amorphous In-Zn oxide (In:Zn = 1:3), Zn atom (bonded to 3 O; 3.98 Å from the defect) at interstitial H (charge -1; as a hydroxyl; nearest metals Zn at 2.3 Å, Zn at 2.5 Å, Zn at 2.7 Å, In at 2.7 Å and In at 2.7 Å) by LAK on r²SCAN geometries (remark: such values missed their lab check; a learned potential made the glass; it may ionize in a larger cell; metals trap two of the electrons, and in HSE06 such forms are almost never as stable as charge +1) -> quadrupole coupling C_Q of ⁶⁷Zn 55.8 MHz
GaN (P63mc) with Pb on 2.78% of the Ga sites (1.2×10²¹ cm⁻³), periodic array of neutral dopants, at the undoped r2SCAN lattice, no spin-orbit coupling by TASK on r²SCAN geometries (remark: not checked against measurements) -> band velocity relative to the undoped band's (corrected for the array's band folding, conduction band, at the level that one electron per dopant would reach) 0.94, spectral weight kept by the unfolded band (conduction band, at the level that one electron per dopant would reach) 81 %, share of the band on Pb (conduction band, at the level that one electron per dopant would reach) 3.0 %, share of the band on the replaced atom before doping (conduction band, at the level that one electron per dopant would reach) 1.0 %
regular Si–Si bond with a single additional H atom, near the SiO2/Si-strained Si0.75Ge0.25(001) interface, 1.6 Å into the Si0.75Ge0.25 from interface 1 by DFT (r2SCAN) (remark: one site in one model; not checked against measurements) -> passivation reaction energy (negative if exothermic) exchanging atoms with H2 molecules (Fermi level at mid-gap of Si0.75Ge0.25) 1.16 eV
reaction Hf(CH3O)(MeCp)2(CH3)* + H* → Hf(CH3O)(MeCp)(CH3)* + MeCpH* on Si-terminated HfSi(210) (axes b < c < a), MeCpH: 1-methylcyclopentadiene by optB88-vdW//rev-vdW-DF2 (remark: the same calculation in rev-vdW-DF2 missed its lab check; the path may rise further; only an estimate, as no saddle converged) -> activation barrier from the separately adsorbed reactants 1.63 eV
clean InP(110), Cl atom (in Cl3Si; bonded to Si; Cl-Si 2.06 Å; one of 2 alike) of the adsorbed product of the step Si2Cl6 → SiCl3* + SiCl3* (SiCl3 = trichlorosilyl), coverage 0.68 per nm² by r²SCAN ΔSCF on r²SCAN+rVV10 geometries (remark: not checked against measurements; the product may have lower forms) -> core-level Cl 2p3/2 binding-energy shift (relative to Cl bonded to Si in gaseous Si2Cl6) -2.09 eV, initial-state part of the Cl 2p3/2 shift (relative to Cl bonded to Si in gaseous Si2Cl6) -0.63 eV, final-state (screening) part of the Cl 2p3/2 shift (relative to Cl bonded to Si in gaseous Si2Cl6) -1.46 eV
beta-Si3N4 (P63/m), phosphorus dopant on a silicon site neighboring a hafnium dopant on a silicon site, charge 0, spin 1/2, about C1 symmetry, nucleus: Si with 4 N at 1.72 to 1.78 Å, 2.88 Å from the atom with the most spin by DD-PBE0 on HSE06 geometries (remark: this charge is never the stable one) -> net spin on the atom (in its Voronoi cell) 0.147 electrons
Cl* on Co/Si-terminated CoSi(100), 1.3 Cl atoms/nm², most stable site by BEEF-vdW on rescaled rev-vdW-DF2 geometries (remark: the same calculation in rev-vdW-DF2 missed its lab check on pure metals; the clean slab may be magnetic) -> adsorption energy (Cl taken from gaseous HCl minus ½ H2, negative if exothermic) -1.07 eV
Ta2Si (I4/mcm), freestanding 0.29 nm (110) film, 3 atomic layers, both faces Ta-terminated and cut 0.75 Å above the next Si layer by DFT (r2SCAN) (remark: the relaxation wasn't fully converged; magnetic here, unlike the bulk, perhaps spuriously; functionals differ widely on its moments) -> density of states at the Fermi level 0.818 states/(eV atom)
ordered Hf0.5Zr0.5O2 (Pc), tungsten dopant on a hafnium site neighboring a carbon dopant on an oxygen site, an ordered alloy, in its lowest form at each charge by hybrid DFT (HSE06) (remark: not checked against measurements) -> relaxation volume (charge -1, Fermi level at the valence band top) 3.9 Å³, relaxation volume (charge -1, Fermi level at the conduction band bottom) 2.1 Å³
c-Si, silicon self-interstitial neighboring a substitutional bismuth impurity, charge 0, spin 1/2, about Cs symmetry, nucleus: Si with 4 Si at 2.29 to 2.36 Å, 3.69 Å from the atom with the most spin, mean of 2 alike by hybrid DFT (HSE06) (remark: the isotropic part lacks core polarization) -> principal ²⁹Si hyperfine value (smallest in size) -32.2 MHz, principal ²⁹Si hyperfine value (middle in size) -32.9 MHz, principal ²⁹Si hyperfine value (largest in size) -37.4 MHz
hydroxylated bixbyite In2O3(111), with 3.4 bridging OH per nm², Br atom (bonded to In of the surface; accepting an H bond from O) of reacted HBr (split into Br (on In) and H (on O)), coverage 0.56 per nm² by r²SCAN on r²SCAN+rVV10 geometries (remark: other products may be lower) -> Bader charge of Br (ground state) -0.65 e, Bader charge of Br (with the core hole, counting its charge) 0.07 e, adsorbate's gain of Bader electrons with the core hole (which overstates the charge transfer) 0.28
gaseous MoCp(NH2)2, name: diamido(cyclopentadienyl)molybdenum by CCSD(T)//ωB97X-D3(BJ) (remark: not checked against measurements; a ground state's spin is unsure; spin-contaminated) -> vertical ionization energy 6.16 eV
2H-MoSe2 (P63/mmc), erbium dopant on a molybdenum site by G0W0 from r²SCAN + r²SCAN+rVV10 relaxation energies (remark: a charge may not be stable; not converged with the cell's size; not checked against measurements; 4f levels left out) -> transition level above valence band (-2/-3) 1.30 eV
aqueous-phase rupture of the Si–O linkage by the OH⁻ ion in titanium silicate modeled as the cluster SiF3-OTi(OH)3, 3 further explicit waters, etchant at 1 mol/L, associative path by ωB97M-V/C-PCM//B3LYP-D4 (remark: this method missed its lab check; includes the metal's uptake of water; the metal may hold too few waters; forms with a further bridge, which can be much lower, were left out) -> Gibbs energy of the fourth transition state relative to the separated reactants (Si-O breaks, 25 °C) -16.3 kJ/mol, Gibbs energy of the product complex relative to the separated reactants (25 °C) -63.1 kJ/mol
Ti substituting for Al at the coincidence interface of Al3Sc(111) with Ti-terminated TiN(111), one solute atom per 0.87 nm², matched at 1:4 surface cells, rotated by 0°, TiN strained by -3.4% and -3.4% by DFT (PBEsol) (remark: the same calculation in r2SCAN missed its lab check; an idealized interface, with no sites tried inside the TiN; the conductor would break within itself first) -> Rice-Wang change in the work of separation per solute atom (negative if embrittling) (solute on the Al3Sc fracture surface) 0.01 eV
GaAs (F-43m), interstitial Ni at the full screw dislocation core, Burgers vector 1/2⟨110⟩, line along ⟨110⟩, core structure: glide set, reconstructed with a double period, one defect per 16.0 Å of line by DFT (r2SCAN) -> distance from Ni to its nearest atom (in the bulk, charge 0) 2.39 Å, Löwdin charge of Ni (in the bulk, charge 0) 0.48 e, relaxation volume (in the bulk, charge 0) 7.4 Å³